Calculated properties

DFT-r2SCAN run on RbMg6BF16 in P21/m, No. 11 finished: ΔHf = -3.65 eV/atom
r2SCAN+rVV10 run on Pa3TlO8 in P-3m1, No. 164 finished: ΔHf = -3.51 eV/atom
r2SCAN+rVV10 run on Be2CdGe5As2Te2 in P-4m2 finished: ΔHf = -0.20 eV/atom
DFT-r2SCAN run on SnInCdNi9N3 in P3m1, No. 156 finished: ΔHf = -0.11 eV/atom